DFT results

La2WN4(010) [Fddd], 13.3-Å-thick slab
functional: PBEsol
γ_surf: 1.37 J/m²

PdNi2Al3 [P4/mmm], (110) surface, 4.1 Å film
functional: r²SCAN
γ_surf: 1.67 J/m²

Cd3HgSeTe3(010) [Cm], 11.3-Å-thick slab
functional: r²SCAN+rVV10
γ_surf: 0.34 J/m²

Sc2InS [R3m], (11-20) surface, 7.0 Å film
functional: HSE06
remark: doubtful: it includes the strain energy of another functional's geometry
γ_surf: 1.11 J/m²

SrCaPtAl(11-20) [R3m], 6.5-Å-thick slab
functional: HSE06
remark: doubtful: it includes the strain energy of another functional's geometry
γ_surf: 0.76 J/m²

Ca2PdAu(110) [Fm-3m], 5.0-Å-thick slab
functional: r²SCAN
γ_surf: 0.68 J/m²

CaMgLaAg(110) [P4mm], 5.3-Å-thick slab
functional: HISS+SOC
remark: doubtful: it includes the strain energy of another functional's geometry
γ_surf: 0.70 J/m²

RbAu2PSe4(010) [I222], 8.0-Å-thick slab
functional: PBEsol
γ_surf: 0.11 J/m²

Nb2RhCo(110) [P4/mmm], 5.9-Å-thick slab
functional: HSE06
remark: doubtful: it includes the strain energy of another functional's geometry
γ_surf: 2.59 J/m²

MgMoN2 [P63/mmc], (11-20) surface, 4.3 Å film
functional: LDA
remark: doubtful: it includes the strain energy of another functional's geometry
γ_surf: 3.46 J/m²

hexagonal LaBr3(0001) [P63/m], 6.7-Å-thick slab
functional: PBEsol
γ_surf: 0.37 J/m²

Fe5Pt5Pd2(100) [C2/m], 18.1-Å-thick slab
functional: EAM (force field)
γ_surf: 2.44 J/m²